Simulation summary

InF₃(01-12) surface, reaction In* + TMEDA(g) → In(TMEDA)* (TMEDA = tetramethylethylenediamine) at a top In atom (originally bonded to 6 F), periodic surface cell, 1.17 nm² in area by HSE06-D3(BJ)//r²SCAN+rVV10 (remark: not checked against measurements) -> energy change on ligand uptake -2.12 eV
magnesium substituting for a single nickel atom 3.8 Å beneath the nickel-terminated (100) surface of delta-Ni₂Si, lattice parameters b < a < c by rev-vdW-DF2 (remark: this method missed its lab check on pure metals; the clean slab may be magnetic) -> Mg_Ni defect formation energy (μ_Mg from solid Mg, μ_Ni from ferromagnetic bulk Ni) 1.47 eV
Mg₂Rh (I4/mmm) by PBEsol (remark: not checked against measurements) -> SF, summed over both spins 23.5 Å⁻², vF (Fermi-surface average) 7.84 ×10⁵ m/s, density of states at the Fermi level 0.321 states/(eV atom)
SiF adsorbed on Si-terminated NbSi2(10-12) by RPBE//rev-vdW-DF2 (remark: the same calculation in rev-vdW-DF2 missed its lab check) -> ΔEf (vs. HF(g), SiH₄(g), H₂(g)) -1.48 eV
twin boundary on the (21-32) plane of hcp Re by r2SCAN -> nearest-neighbor Re-Re distance (shortest) 2.51 Å
reaction 3 MoO2Br2(g) + 5 Si2Cl6(g) + 15 H2(g) → Mo3Si(s) + 3 SiBr2(g) + 6 SiO(g) + 30 HCl(g) by optB88-vdW//rev-vdW-DF2 (remark: this method missed its lab check, putting depositions too far uphill) -> electronic energy change of the reaction, ΔE 32.85 eV, free energy of reaction, ΔGr, at 200 °C and a partial pressure of 1 bar for each gas 20.45 eV, free energy of reaction, ΔGr, at 300 °C and a partial pressure of 1 bar for each gas 17.96 eV, free energy of reaction, ΔGr, at 400 °C and a partial pressure of 1 bar for each gas 15.52 eV
an isolated pair of neutral Y and Xe atoms, lowest electronic state found, head-on collision, by centre-of-mass energy by scalar-relativistic CCSD(T) (remark: not checked against measurements) -> closest-approach distance at 3000 eV 0.501 Å
(101) surface of α-cristobalite SiO₂ with a single-silanol density of 4.9 nm⁻², intact adsorbed AlHMe2, surface coverage 0.61 nm⁻² by r²SCAN on r²SCAN+rVV10 geometries -> ΔE_vac relative to the adsorbate-free surface 0.14 eV
AlH(CH₃)₂Br(ads) → Al(CH₃)₂Br(ads) + H(ads) on Al-terminated Al₃Ta(110) by RPBE//rev-vdW-DF2 -> forward activation barrier from the adsorbed reactant 0.69 eV
dissociation of gaseous Ir(CO) into Ir and CO by B2GP-PLYP-D3(BJ)//ωB97X-D3(BJ) (remark: not checked against measurements) -> bond dissociation energy (BDE) at 0 K 2.92 eV
diamond cubic Si, Si-Ge pair (Siᵢ–Ge_Si), charge -1, spin 1/2, about Cs symmetry, nucleus: Ge with 4 Si at 2.34 to 2.53 Å, part of the defect and with the most spin by r²SCAN on HSE06 geometries (remark: probably depends on the cell's size; sensitive to the k-mesh) -> N↑ − N↓ in the atom's Voronoi cell 0.123 electrons
amorphous In-Ga-Zn oxide (In:Ga:Zn = 1:3:6), O atom (bonded to 4 Zn; 2.27 Å from the defect) at interstitial H (charge -1; as a hydroxyl; nearest metals Ga at 2.3 Å, Zn at 2.4 Å, Zn at 2.5 Å, Zn at 2.6 Å and Zn at 2.6 Å) by r2SCAN (remark: such values missed their lab check; a learned potential made the glass; metals trap two of the electrons, and in HSE06 such forms are almost never as stable as charge +1; includes a lasting rearrangement of the glass) -> ¹⁷O quadrupole coupling C_Q (eQV_zz/h) 1.78 MHz, electric field gradient asymmetry parameter 0.15
bare Al(111), F atom (in F5Mo; bonded to Mo, and to Al of the surface; one of 4 alike) of the adsorbed product of the step MoF6 → MoF5* + F*, coverage 0.91 per nm² by r²SCAN on r²SCAN+rVV10 geometries (remark: the product may have lower forms) -> atoms-in-molecules (AIM) charge on F in the ground state -0.84 e, final-state partial charge on F from Bader analysis, including the charge of the core hole -0.10 e, Bader electrons gained by the adsorbate upon core-hole creation (overestimates the charge transfer) 0.59, highest minus lowest initial-state F 1s core-level shift (CLS) among like atoms 0.15 eV
the gas-phase dissociative electron attachment e⁻ + CuH2 → CuH⁻ + H by r²SCAN-D4//ωB97X-D3(BJ) (remark: not checked against measurements; the double hybrid and the other functionals disagree) -> thermochemical threshold at 0 K 1.03 eV
trimethylaluminium on clean Ni(100), molecular adsorption, coverage 1.04 nm⁻² by r²SCAN+rVV10 (remark: at best metastable, as a reacted form is lower in r2SCAN+rVV10) -> adsorbate charge state from Bader charge analysis (net charge, electron gain negative) 0.34 e, adsorption-induced work function change -0.93 eV, modulus of the adsorbate's Hirshfeld-projected spin magnetic moment 0.08 Bohr magnetons
intermediate in the gas-phase formation of WCl₄I and AlClI₂ from WCl₅ and AlI₃ via ligand exchange, doublet, with both the old and the new bonds by PW6B95-D3(BJ)//ωB97X-D3(BJ) (remark: not checked against measurements; strong spin-orbit coupling is left out) -> relative enthalpy ΔH at 298 K (isolated reactants taken as zero) -111.3 kJ mol⁻¹
polar orthorhombic (Pca21) ZrO2 with Ge on 6.25% of the cation sites, stress-free, one quasi-random Zr30Ge2O64 cell, uniform polarization reversal with oxygen crossing the cation planes, through Pbcm by r²SCAN+rVV10 (remark: this method missed its lab check; real films switch at far lower fields) -> intrinsic Ec from the steepest slope of the path (forward) 16.4 MV/cm, Ec,int from the path's maximum slope, backward direction 16.3 MV/cm
the gas-phase dissociative electron attachment e⁻ + BBr3(NCMe) → BBr2(NCMe)⁻ + Br, NCMe: acetonitrile by PBE0-D3(BJ)//ωB97X-D3(BJ) (remark: not checked against measurements) -> thermochemical threshold at 0 K 1.22 eV
dimethylaluminium chloride adsorbed on adsorbate-free GaP(110), molecular adsorption, coverage 0.80 nm⁻² by ωB97M-V//r²SCAN+rVV10 (remark: the same calculation in r2SCAN+rVV10 missed its lab check) -> binding energy relative to ½ (Me2AlCl)2 in the gas phase (negative = more stable than the free molecule) -1.12 eV
the asymmetric 43.2° grain boundary (5 -8 4)/(-10 -2 1) (Σ35) in L12 Zr3Al by PBEsol (remark: not checked against measurements) -> grain boundary energy per unit area 1.06 J m-2
a-Al₂O₃ slab with 7.2 surface OH per nm², reaction O-H* + MoCl5 → O-MoCl4* + HCl at a full inhibitor layer of aniline (bound by aniline + OH* → C6H6N* + H2O; 4.5 per nm²), less one molecule per cell,, 1.11 nm² supercell, gas pressure 10 Pa by transition-state theory on rev-vdW-DF2//r²SCAN+rVV10 (remark: not checked against measurements; a surface atom is drawn up, over an unknown barrier; an unconfirmed saddle; one patch of a glass that a learned potential made; the slab has a lower form; with estimated vibrations) -> lg(r_net / s⁻¹) per site, competing pathways excluded, T = 250 °C -16.0, lg(r_net / s⁻¹) per site, competing pathways excluded, T = 400 °C -13.0, lg(r_net / s⁻¹) per site, competing pathways excluded, T = 550 °C -11.1
epsilon-NiIn (P6/mmm), r2SCAN structure by r²SCAN + Boltzmann transport with a constant mean free path (remark: not checked against measurements) -> transverse orbital magnetoresistance ratio averaged over three axes for field times mean free path of 100 T nm 0.74 %, transverse orbital magnetoresistance ratio averaged over three axes for field times mean free path of 1000 T nm 21 %, ordinary (orbital) longitudinal magnetoresistance averaged over three axes at a field–mean-free-path product of 100 T nm 0.39 %, ordinary (orbital) longitudinal magnetoresistance averaged over three axes at a field–mean-free-path product of 1000 T nm 10 %
ZrCl₃(AsH₃)⁺ formation from gas-phase ZrCl₄(AsH₃) (e⁻ + ZrCl₄(AsH₃) → ZrCl₃(AsH₃)⁺ + Cl + 2e⁻) by ωB97M-V//ωB97X-D3(BJ) (remark: not checked against measurements) -> thermochemical threshold at 0 K 11.20 eV
layered hexagonal (held flat) AlN with Gd on 8.33% of the cation sites, clamped to the wurtzite phase's (0001) plane at +2% biaxial strain, one quasi-random Al44Gd4N48 cell by PBEsol (remark: not checked against measurements) -> a-axis length 3.240 Å, c lattice parameter 4.431 Å
the gas-phase ion-pair formation e⁻ + BH2(SMe) → BH(SMe)⁺ + H⁻ + e⁻ by r²SCAN-D4//ωB97X-D3(BJ) (remark: not checked against measurements) -> thermochemical threshold at 0 K 10.83 eV
amorphous InGaZnO4 of low density (5.24 g/cm³), In atom (bonded to 5 O at 2.02 to 2.26 Å), defect-free, quenched sample 6 by HSE06 on r²SCAN geometries (remark: such values missed their lab check, which had only other elements; a learned potential made the glass) -> C_Q (e²qQ/h) of ¹¹⁵In -371 MHz
bixbyite In2O3 (Ia-3), interstitial F next to interstitial F, charge -1, spin 1/2, about C1 symmetry, nucleus: In with 6 O at 2.07 to 2.21 Å, 2.13 Å from the atom with the most spin by PBEsol on HSE06 geometries (remark: the isotropic part lacks core polarization) -> A_iso(¹¹⁵In) -101 MHz, ¹¹⁵In dipolar hyperfine coupling T (A∥ = A_iso + 2T) -1.90 MHz
CuAl (C2/m), 0.2 at.% excess Cu, cell with β = 125° by RPBE + dilute-defect thermodynamics (remark: the same calculation in r2SCAN missed its lab check on diffusion in compounds; a lower path may exist) -> effective activation energy for diffusion along a via the Al antisite-vacancy pair at 300 °C (formation + migration) 2.42 eV, effective activation energy for diffusion along a via the Cu antisite-vacancy pair at 300 °C (formation + migration) 1.92 eV
O-adsorbed RhSi(011) (MnP-type, Si-terminated, axes b < a < c), slab area 1.58 × 10⁻¹⁴ cm² per cell by r²SCAN+rVV10//rev-vdW-DF2 (remark: not checked against measurements; lies above a mixture of thinner and denser layers in rev-vdW-DF2) -> E_f per adsorbate at 2.5 nm⁻² (average, referenced to O₂(g)) -2.32 eV
sinoite (Si₂N₂O), Fe-for-Si substitution (Fe_Si), charge +1, spin 3/2, about C1 symmetry, nucleus: N with 2 Si at 1.75 to 1.76 Å and 1 Fe at 1.79 Å, 1.79 Å from the atom with the most spin by r²SCAN on HSE06 geometries (remark: the ground state is unsure; in a test radical the isotropic part was over 25% off the all-electron value) -> a_iso(¹⁴N) 7.83 MHz, ¹⁴N dipolar HFCC A_dip (A∥ = A_iso + 2A_dip) -2.64 MHz
3-hexyne adsorbed on β-Si3N4(0001) with 6.0 F and 6.0 NH per nm², molecular adsorption, coverage 0.67 nm⁻² by RPBE-D3//r²SCAN+rVV10 (remark: not checked against measurements) -> adsorption energy (negative if bound) -0.47 eV
4H-SiC, B interstitial defect (Bᵢ), 4H polytype, charge +1, C3v symmetry, local vibrational mode: the highest of 2, mostly of atoms other than the defect's B, 2-fold degenerate, in a phonon gap by r2SCAN (remark: its lab check passed, but had no case like this) -> harmonic frequency 697 cm-1